compound & space group & method & phonon free energy F$_{ph}$(50 K) [meV atom⁻¹] & phonon free energy F$_{ph}$(100 K) [meV atom⁻¹] & phonon free energy F$_{ph}$(200 K) [meV atom⁻¹] & phonon free energy F$_{ph}$(298 K) [meV atom⁻¹] & phonon free energy F$_{ph}$(600 K) [meV atom⁻¹] & phonon free energy F$_{ph}$(1000 K) [meV atom⁻¹] \\
\hline
La$_{3}$O$_{7}$Sb & Cmcm & DFT (r2SCAN) & 56 & 54 & 42 & 22 & -76 & -264 \\
BaMo$_{2}$O$_{9}$Te & P2$_{1}$ & DFT (r2SCAN) & 68 & 65 & 53 & 34 & -62 & -243 \\